Computed values

When Cu₂PtMn (I4/mmm) is calculated with DFT-PBEsol, the density of states within about 0.2 eV of the Fermi level is 0.414 states/eV per atom, the mean Fermi velocity is 5.787 10⁵ m/s, the spin polarisation near the Fermi level is -13.12 %, the shear modulus (Hill average) is 69.57 GPa, the Young's modulus (Hill average) is 185.1 GPa and the elastic constant C11 is 239.0 GPa.